crystal; symmetry; theory; V/N [A^3/atom]
RbLiPdF6; P312; PET-MAD-S 1.6 (machine-learned potential); 16.2